Ba3Ir2O9 (R-3c), (01-12)-oriented surface
functional: DFT (r2SCAN)
ionization potential (IP): 5.25 eV

GaSn2Bi (I-42d)
functional: r2SCAN+rVV10
formation energy from the elements: 0.05 eV per atom

Pu2C3-type Y2C3
functional: DFT (r2SCAN)
atomic volume: 14.0 Å³ per atom

Th2Ge (I4/mcm), (112)-oriented surface
functional: DFT (r2SCAN)
WF: 3.13 eV

GdPd2Ga (Pnma), (100)-oriented surface
functional: DFT (r2SCAN)
E_surf: 1.36 J m-2

Cd5SeS4 (R3m), V_{Se}⁰, selenium chemical potential at its upper limit
functional: r2SCAN+rVV10
energy of formation: 2.45 eV

Hg2InBr (Cmcm), (131)-oriented surface
functional: r2SCAN+rVV10
ionization potential (IP): 4.90 eV

MgNi2Bi4 (Cmcm)
functional: r2SCAN+rVV10
formation energy from the elements: -0.12 eV per atom

Sb3AsS6 (Pmc2_1)
functional: r2SCAN+rVV10
formation energy from the elements: -0.26 eV per atom

WN16S15F48 (Cm)
functional: HSE06+D3
formation energy from the elements: -0.91 eV per atom

Hf3GeO8 (I-42m), gap: G0W0
functional: G0W0@r2SCAN
calculated Eg^dir (G0W0, no excitonic effects): 7.12 eV

BaGe4O9 (P321)
functional: r2SCAN+rVV10
rigidity modulus: 49 GPa
tensile modulus: 127 GPa

HgP (R-3m)
functional: rev-vdW-DF2
atomic volume: 23.7 Å³ per atom

alpha-Mg2SiO4
functional: r2SCAN0
calculated band gap Eg: 8.07 eV
observed: band gap 8.7 eV (forsterite, 300 K, normal-incidence specular reflectance)

Bi8InIr7O32 (P1)
functional: r2SCANh
remark: the magnetic order is undecided
net magnetic moment μ: 0.01 Bohr magnetons per atom

MoGe2 (P6_222)
functional: DFT (PBEsol)
net magnetic moment μ: 0.00 Bohr magnetons per atom

PbSi53 (F-43m)
functional: r2SCANh
net magnetic moment μ: 0.00 Bohr magnetons per atom

monoclinic NbTe2, (20-1)-oriented surface
functional: r2SCAN+rVV10
WF: 5.04 eV

α-Ta2C (P-3m1), (0001) surface
functional: DFT (r2SCAN)
non-dissociative H2O adsorption energy with the r2SCAN functional: -0.78 eV

ScTiAs2 (P4/mmm), non-spin-polarized
functional: DFT (r2SCAN)
formation energy from the elements: -1.24 eV per atom

ZnIn2As2Se (Imm2), (100)-oriented surface
functional: DFT (r2SCAN)
non-dissociative NH3 adsorption energy with the r2SCAN functional: -1.09 eV

Ni4CuZn3 (I4/mmm), (101) surface
functional: RPBE
remark: on the Ni2CuZn side of (101), next to Cu and Ni
final-state energy EFS for H2 dissociation (adjacent fragments, RPBE): -1.07 eV

Pd7Ag2 (P-31m)
functional: r2SCAN+rVV10
atomic volume: 15.2 Å³ per atom

PbZnB2O5 (C2)
functional: r2SCAN+rVV10
remark: with spin-orbit coupling
formation energy ΔEcp relative to the most competing phases: 53 meV/atom